According to PBE, In2AsSb [P3m1] has a compression modulus of 41 GPa.